When Si on C's site in 3C-SiC in F-43m (3C polytype, charge +1, spin 1/2, about Cs symmetry, nucleus: Si with 3 C at 1.87 to 1.88 Å and 1 Si at 2.16 Å, 2.16 Å from the atom with the most spin) is calculated with HSE06, the atomic spin population (Voronoi partitioning) is 0.008 electrons, the s-projected spin magnetization within the atom's PAW sphere is -0.001 electrons, the l = 1 component of the spin population in the atom's PAW sphere is 0.001 electrons and the integrated d spin density inside the atomic PAW sphere is 0.004 electrons. When the point defect Re$_{\mathrm{Si}}$ in low quartz (SiO$_{2}$) (charge +1, spin 1, about C2 symmetry, nucleus: Re with 4 O at 1.82 to 1.83 Å, part of the defect and with the most spin) is calculated with DD-PBE0 on HSE06 geometries, the atomic spin population (Voronoi partitioning) is 1.404 electrons. When Zn on Si's site next to interstitial Na in diamond cubic Si in Fd-3m (charge 0, spin 1/2, about Cs symmetry, nucleus: Si with 4 Si at 2.35 to 2.36 Å, 3.75 Å from the atom with the most spin, mean of 2 alike) is calculated with DD-PBE0 on HSE06 geometries (remark: probably depends on the cell's size), the atomic spin population (Voronoi partitioning) is 0.032 electrons. When the Sr$_{\mathrm{Hf}}$-Ta$_{\mathrm{Hf}}$ complex in monoclinic HfO$_{2}$ (charge 0, spin 1/2, about C1 symmetry, nucleus: Sr with 7 O at 2.32 to 2.47 Å, part of the defect, 2.37 Å from the atom with the most spin) is calculated with HSE06, the atomic spin population (Voronoi partitioning) is 0.017 electrons, the s-projected spin magnetization within the atom's PAW sphere is 0.007 electrons, the l = 1 component of the spin population in the atom's PAW sphere is 0.010 electrons, the integrated d spin density inside the atomic PAW sphere is 0.009 electrons and the f component of the site's PAW-sphere spin magnetisation is 0.002 electrons. We ran DD-PBE0 on HSE06 geometries on P on Si's site next to a vacancy of O in HfSiO4 in I41/amd (charge 0, spin 1/2, about Cs symmetry, nucleus: Si with 4 O at 1.62 to 1.63 Å, 3.59 Å from the atom with the most spin) (remark: this charge is never the stable one) and found that its atomic spin population (Voronoi partitioning) is 0.009 electrons. When the Al$_{\mathrm{Zr}}$-Ta$_{\mathrm{Hf}}$ complex in ordered Hf$_{0.5}$Zr$_{0.5}$O$_{2}$ in Pc, no. 7 (polar orthorhombic phase, Hf and Zr in alternate (001) planes, charge +1, spin 1/2, about C1 symmetry, nucleus: Hf with 7 O at 2.01 to 2.32 Å, 2.32 Å from the atom with the most spin) is calculated with DD-PBE0 on HSE06 geometries (remark: a lower, rearranged state exists), the atomic spin population (Voronoi partitioning) is -0.007 electrons. We ran r²SCAN on HSE06 geometries on the Mn$_{\mathrm{Ga}}$-P$_{\mathrm{N}}$ complex in gallium nitride GaN (charge 0, spin 2, about C3v symmetry, nucleus: Mn with 3 N at 1.99 Å and 1 P at 2.24 Å, part of the defect and with the most spin) and found that its atomic spin population (Voronoi partitioning) is 3.752 electrons. We ran PBEsol on HSE06 geometries on the B$_{\mathrm{Ga}}$-V$_{\mathrm{As}}$ complex in gallium arsenide GaAs (charge 0, spin 1/2, about Cs symmetry, nucleus: Ga with 4 As at 2.44 to 2.49 Å, 3.9 Å from the atom with the most spin, mean of 2 alike) (remark: this charge is never the stable one) and found that its atomic spin population (Voronoi partitioning) is 0.008 electrons. When the point defect Cr$_{\mathrm{Zr}}$ in baddeleyite (ZrO$_{2}$) (charge -1, spin 3/2, about C1 symmetry, nucleus: Zr with 7 O at 2.05 to 2.31 Å, 3.3 Å from the atom with the most spin) is calculated with DD-PBE0 on HSE06 geometries, the atomic spin population (Voronoi partitioning) is 0.005 electrons. We ran DD-PBE0 on HSE06 geometries on F on O's site next to a vacancy of O in hexagonal La2O3 in P-3m1 (charge -3, spin 1, on the O site with 6 La at a mean 2.73 Å and the O site with 4 La at a mean 2.39 Å, about C1 symmetry, nucleus: La with 6 O at 2.41 to 3.16 Å, 3.75 Å from the atom with the most spin) (remark: the ground state is unsure) and found that its atomic spin population (Voronoi partitioning) is 0.230 electrons. We ran HSE06 on the C$_{\mathrm{O}}$-Ti$_{\mathrm{In}}$ complex in cubic In$_{2}$O$_{3}$ (charge +2, spin 1/2, on the In site with 6 O at a mean 2.19 Å, about C1 symmetry, nucleus: Ti with 5 O at 1.97 to 2.07 Å and 1 C at 1.99 Å, part of the defect, 1.99 Å from the atom with the most spin) and found that its atomic spin population (Voronoi partitioning) is 0.008 electrons, its s-projected spin magnetization within the atom's PAW sphere is -0.001 electrons and its l = 1 component of the spin population in the atom's PAW sphere is 0.001 electrons. When the N$_{\mathrm{O}}$-S$_{\mathrm{O}}$ complex in monoclinic Ga$_{2}$O$_{3}$ (charge 0, spin 1/2, on the O site with 3 Ga at a mean 1.91 Å and the O site with 3 Ga at a mean 1.87 Å, about C1 symmetry, nucleus: S with 3 Ga at 2.19 to 2.28 Å, part of the defect, 3.21 Å from the atom with the most spin) is calculated with HSE06 (remark: this charge is never the stable one), the atomic spin population (Voronoi partitioning) is 0.023 electrons and the l = 1 component of the spin population in the atom's PAW sphere is 0.017 electrons. When the point defect Os$_{\mathrm{Ti}}$ in rutile TiO$_{2}$ in P4$_{2}$/mnm, no. 136 (charge -1, spin 1/2, about C2h symmetry, nucleus: Ti with 6 O at 1.93 to 2.03 Å, 3.58 Å from the atom with the most spin, mean of 4 alike) is calculated with DD-PBE0 on HSE06 geometries, the atomic spin population (Voronoi partitioning) is 0.013 electrons. We ran PBEsol on HSE06 geometries on the Te$_{\mathrm{P}}$-V$_{\mathrm{Ga}}$ complex in gallium phosphide GaP (charge +1, spin 3/2, about C3v symmetry, nucleus: P with 4 Ga at 2.36 to 2.37 Å, 3.79 Å from the atom with the most spin, mean of 3 alike) (remark: the ground state is unsure; not a gapped ground state in this method) and found that its atomic spin population (Voronoi partitioning) is 0.050 electrons. When the Hf$_{\mathrm{Al}}$-Y$_{\mathrm{Al}}$ complex in aluminum nitride AlN (charge 0, spin 1/2, about C1 symmetry, nucleus: Y with 5 N at 2.16 to 2.99 Å, part of the defect, 3.1 Å from the atom with the most spin) is calculated with PBEsol on HSE06 geometries, the atomic spin population (Voronoi partitioning) is 0.200 electrons. We ran DD-PBE0 on HSE06 geometries on Ag on Mg's site in MgO in Fm-3m (charge +1, spin 1, about Oh symmetry, nucleus: Ag with 6 O at 2.15 Å, part of the defect and with the most spin) and found that its atomic spin population (Voronoi partitioning) is 0.811 electrons.